Calculated properties

AgAuBa2Sb2 in Pc
functional: MS-PBEl
remark: doubtful: it includes the strain energy of another functional's geometry
enthalpy of mixing ΔH_mix from the I41md end members BaAgSb and BaAuSb: 1.826 meV per atom